DFT results

Q: What does MACE-MPA-0 (machine-learned potential) give for a neutral indium vacancy defect (site 4 of 5) in SnIn5Au3 (P3m1, no. 156) (36-atom cell, from the pure elements)?
A: The defect formation energy is 0.72 eV.

Q: What does HSE03 give for aluminum replacing germanium in Nb4GeC2Sb (P-6m2, no. 187) (1 in 4)?
A: The DOS within ~0.4 eV of EF is 0.404 states/eV per atom.

Q: What does r2SCAN+D3(BJ)-ATM give for TlVF2(11-20) surface (R-3m, no. 166) (4.9 Å film)?
A: The work function φ is 3.19 eV.

Q: What does PBEsol give for Cu2PdTi2(1 1 0) surface (P4/nmm, no. 129) (6.7 Å film)?
A: The DOS within ~0.2 eV of EF is 0.835 states/eV per atom.